Simulation summary

hexagonal TaMoS4 (P-6m2, No. 187) / PBE+D3(BJ) / ΔHf -1.07 eV/atom
monoclinic GaMnS2I (P2/m, No. 10) / DFT-r2SCAN / mean distance between the sulfur site and the 3 closest atoms 2.386 angstrom
orthorhombic NiPdCoMn (Pmm2, No. 25), -2% biaxial strain parallel to (001) / DFT-PBE / net spin moment 1.58 Bohr magnetons per atom
tetragonal Ni3Co4Fe7 (P4/mmm, No. 123), -2.25% strain along [001], no Poisson relaxation / DFT-PBEsol / density of states within about 0.4 eV of the Fermi energy 1.038 states/eV per atom / spin polarisation in the vicinity of the Fermi level -64.45 % / max. atomic spin moment ms 2.692 μ_B / σ (uniaxial, tension positive) -5.792 GPa